First-principles data

DFT-r2SCAN gives tetragonal TiTaZn2 [P4/mmm, tetragonal] a bare conduction-electron plasma energy Ep of 5.21 eV, a lowest bare plasma energy over all polarisations of 3.66 eV, a lowest plasmon energy of 16.36 eV, a solar absorptance of an opaque sample of 43 %, a luminous transmittance of a 10 nm thick film of 25 % and a spectral extent of optical hyperbolicity of 0.00 eV.